Simulation summary

Calculations on a surface Cl atom (bonded to Al of the adsorbate; 1.4 Å above the adsorbate-free surface's top heavy atom) beside reacted AlMe3 (split into C2H6AlCl (with Cl from the slab, with no bond to the surface) and CH3 (on Si)) on α-cristobalite SiO2(101) with 4.9 Cl per nm² (coverage 0.61 per nm²) with r2SCAN+rVV10 (remark: other products may be lower) yield an interatomic distance of the Cl-Al bond (substrate to adsorbate) of 2.13 Å. Calculations on a Cl atom (in AlCl2; bonded to Al; one of 2 alike) of the adsorbed product of the step O-H* + AlCl3 → O-AlCl2* + HCl on germanium (100) surface (2×1) whose dimers each carry one hydrogen atom and one OH group, with all the groups on the same side of the row (at a coverage of 0.78/nm²) with r2SCAN+rVV10 (remark: the product may have lower forms) yield an internuclear distance of the chlorine-aluminum bond of 2.11 Å and a z − z(top heavy atom of the adsorbate-free surface) of 2.8 Å.